Calculations on B-substituted Si$_3$Ge (P-4m2, 6.25% of Ge atoms replaced, dopant density 7.5×10²⁰ cm⁻³) (atomically ordered alloy, neutral dopants on a regular lattice, r2SCAN cell of the dopant-free crystal, SOC off) with TASK on r2SCAN geometries (remark: the same calculation in HSE06 missed its lab check) yield a Drude optical mass parallel to c for the rigid valence bands of the undoped host with the same number of holes of 0.314 m0 and a m$_{opt}$,⊥c of the pristine host under rigid-band hole doping to the same carrier concentration of 0.315 m0.
Calculations on Nb-doped 2H-MoTe$_2$ (P63/mmc, 12.5% of Mo sites substituted, 1.6×10²¹ cm⁻³) (layered crystal in bulk form, neutral dopant superlattice, r2SCAN+rVV10 cell parameters of the undoped host, SOC excluded) with LAK on r2SCAN+rVV10 geometries (remark: the same calculation in HSE06 missed its lab check) yield a Drude optical mass parallel to c for the rigid valence bands of the undoped host with the same number of holes of 2.60 m0 and a m$_{opt}$,⊥c of the pristine host under rigid-band hole doping to the same carrier concentration of 1.12 m0.
Calculations on P-doped 2H-WSe$_2$ (P63/mmc) with 1.56% of Se sites substituted (5.0×10²⁰ cm⁻³) (layered crystal in bulk form, neutral dopant superlattice, r2SCAN+rVV10 cell parameters of the undoped host, SOC excluded) with TASK on r2SCAN+rVV10 geometries (remark: the same calculation in HSE06 missed its lab check) yield a Drude optical mass parallel to c for the rigid valence bands of the undoped host with the same number of holes of 1.17 m0 and a m$_{opt}$,⊥c of the pristine host under rigid-band hole doping to the same carrier concentration of 0.732 m0.
Calculations on GaN (space group P63mc) with 2.08% Zn occupancy of the Ga sites (9.2×10²⁰ Zn atoms per cm³) (periodically repeated neutral dopants, lattice constants fixed at the undoped r2SCAN values, no SOC) with LAK on r2SCAN geometries (remark: the same calculation in HSE06 missed its lab check) yield a Drude optical mass parallel to c for the rigid valence bands of the undoped host with the same number of holes of 1.50 m0 and a m$_{opt}$,⊥c of the pristine host under rigid-band hole doping to the same carrier concentration of 1.46 m0.
With TASK on r2SCAN geometries, we obtain for GaN (space group P63mc) with 2.08% Si occupancy of the Ga sites (9.2×10²⁰ Si atoms per cm³) (periodically repeated neutral dopants, lattice constants fixed at the undoped r2SCAN values, no SOC) (remark: the same calculation in HSE06 missed its lab check) a m*$_{opt}$ ∥ c (undoped host, rigid bands, same n) of 0.374 m0 and a rigid-band optical mass m*$_{opt}$ perpendicular to c of the undoped crystal at matched electron density of 0.425 m0.
With r2SCAN, we obtain for InGaZnO4 (R3m) with Ti on 6.25% of the Ga sites (7.7×10²⁰ cm⁻³) (crystal with Ga and Zn in separate layers, periodic array of neutral dopants, at the undoped r2SCAN lattice, no spin-orbit coupling) (remark: the same calculation in HSE06 missed its lab check) a m*$_{opt}$ ∥ c (undoped host, rigid bands, same n) of 0.395 m0 and a rigid-band optical mass m*$_{opt}$ perpendicular to c of the undoped crystal at matched electron density of 0.389 m0.
With r2SCAN, we obtain for boron-doped 4H-SiC (P6_3mc) containing 1.0×10²¹ cm⁻³ of substitutional B_C (2.08% of that sublattice) (ordered array of neutral impurities on quasi-cubic (k) sites, 4 nearest-neighbor Si, pure host's r2SCAN lattice, local symmetry 3m, spin-orbit coupling neglected) (remark: the same calculation in HSE06 missed its lab check; another form is close in energy, and other methods may prefer it) a Drude optical mass parallel to c for the rigid valence bands of the undoped host with the same number of holes of 1.02 m0 and a m$_{opt}$,⊥c of the pristine host under rigid-band hole doping to the same carrier concentration of 1.11 m0.
With HSE06 on r2SCAN geometries, we obtain for antimony-doped 4H-SiC (P6_3mc) containing 1.0×10²¹ cm⁻³ of substitutional Sb_Si (2.08% of that sublattice) (neutral dopant in a periodic supercell, hexagonal site with 4 C neighbors, undoped r2SCAN lattice parameters, 3m site symmetry, without SOC) (remark: this method missed its lab check; another form is close in energy, and other methods may prefer it) a m*$_{opt}$ ∥ c (undoped host, rigid bands, same n) of 0.616 m0 and a rigid-band optical mass m*$_{opt}$ perpendicular to c of the undoped crystal at matched electron density of 0.364 m0.
With r2SCAN, we obtain for Si$_3$Ge (P-4m2) doped with 1.9×10²⁰ cm⁻³ phosphorus (1.56% of the Ge sites) (atomically ordered alloy, neutral dopants on a regular lattice, r2SCAN cell of the dopant-free crystal, SOC off) (remark: the same calculation in HSE06 missed its lab check) a m*$_{opt}$ ∥ c (undoped host, rigid bands, same n) of 0.311 m0 and a rigid-band optical mass m*$_{opt}$ perpendicular to c of the undoped crystal at matched electron density of 0.581 m0.
With r2SCAN, we obtain for rhombohedral InGaZnO$_4$ (R3m) with Nb substituting for 11.1% of the Zn (1.4×10²¹ dopants per cm³) (Ga and Zn ordered into separate layers, periodic impurities in the neutral charge state, lattice vectors from r2SCAN before doping, SOC off) (remark: the same calculation in HSE06 missed its lab check) a m*$_{opt}$ ∥ c (undoped host, rigid bands, same n) of 0.519 m0 and a rigid-band optical mass m*$_{opt}$ perpendicular to c of the undoped crystal at matched electron density of 0.444 m0.
Calculations on H-doped SnO$_2$ (P42/mnm, 2.08% of O sites substituted, 1.1×10²¹ cm⁻³) (periodically repeated neutral dopants, lattice constants fixed at the undoped r2SCAN values, no SOC) with LAK on r2SCAN geometries (remark: the same calculation in HSE06 missed its lab check) yield a m*$_{opt}$ ∥ c (undoped host, rigid bands, same n) of 0.358 m0 and a rigid-band optical mass m*$_{opt}$ perpendicular to c of the undoped crystal at matched electron density of 0.439 m0.
Calculations on rhombohedral InGaZnO$_4$ (R3m) with La substituting for 25% of the Zn (3.1×10²¹ dopants per cm³) (Ga and Zn ordered into separate layers, periodic impurities in the neutral charge state, lattice vectors from r2SCAN before doping, SOC off) with r2SCAN (remark: the same calculation in HSE06 missed its lab check) yield a m*$_{opt}$ ∥ c (undoped host, rigid bands, same n) of 1.01 m0 and a rigid-band optical mass m*$_{opt}$ perpendicular to c of the undoped crystal at matched electron density of 0.561 m0.
Calculations on As-doped 2H-WSe$_2$ (P63/mmc) with 2.08% of Se sites substituted (6.7×10²⁰ cm⁻³) (layered crystal in bulk form, neutral dopant superlattice, r2SCAN+rVV10 cell parameters of the undoped host, SOC excluded) with TASK on r2SCAN+rVV10 geometries (remark: the same calculation in HSE06 missed its lab check) yield a Drude optical mass parallel to c for the rigid valence bands of the undoped host with the same number of holes of 1.18 m0 and a m$_{opt}$,⊥c of the pristine host under rigid-band hole doping to the same carrier concentration of 0.708 m0.
With LAK on r2SCAN+rVV10 geometries, we obtain for As-doped 2H-WSe$_2$ (P63/mmc) with 1% of Se sites substituted (3.2×10²⁰ cm⁻³) (layered crystal in bulk form, neutral dopant superlattice, r2SCAN+rVV10 cell parameters of the undoped host, SOC excluded) (remark: the same calculation in HSE06 missed its lab check) a Drude optical mass parallel to c for the rigid valence bands of the undoped host with the same number of holes of 0.886 m0 and a m$_{opt}$,⊥c of the pristine host under rigid-band hole doping to the same carrier concentration of 0.801 m0.
Calculations on Sb-doped Si$_3$Ge (P-4m2, 1.5×10²¹ cm⁻³, 4.17% of Si sites substituted) (ordered alloy, periodic array of neutral dopants, site beside 2 Si and 2 Ge, at the undoped r2SCAN lattice, site symmetry mm2, no spin-orbit coupling) with LAK on r2SCAN geometries (remark: the same calculation in HSE06 missed its lab check; another form is close in energy, and other methods may prefer it) yield a m*$_{opt}$ ∥ c (undoped host, rigid bands, same n) of 0.508 m0 and a rigid-band optical mass m*$_{opt}$ perpendicular to c of the undoped crystal at matched electron density of 0.457 m0.
With r2SCAN, we obtain for ZnO (P63mc) with Sb on 1.39% of the Zn sites (5.9×10²⁰ cm⁻³) (periodic array of neutral dopants, at the undoped r2SCAN lattice, site symmetry 3m, no spin-orbit coupling) (remark: the same calculation in HSE06 missed its lab check; another form is close in energy, and other methods may prefer it) a m*$_{opt}$ ∥ c (undoped host, rigid bands, same n) of 0.385 m0 and a rigid-band optical mass m*$_{opt}$ perpendicular to c of the undoped crystal at matched electron density of 0.401 m0.